Task: estimate the HSE06 on r²SCAN geometries result for an O atom (bonded to 3 In and 1 Ga at 1.81 to 2.49 Å) in amorphous InGaZnO4 cooled from the melt at 3 K/ps (melt-quench model no. 1, without defects) (remark: such values missed their lab check; a learned potential made the glass; the sign means little, as η is near 1).
Answer: quadrupole coupling C_Q of ¹⁷O 3.21 MHz